Calculated properties

crystal & symmetry & theory & mean nearest-neighbour (NN) distance of barium for a coordination number of 16 [angstrom] & mean nearest-neighbour (NN) distance of strontium for a coordination number of 16 [angstrom] \\
\hline
BaSr$_3$Ca$_4$Sn$_4$ & Pm & HSE06 & 4.044 & 4.022 \\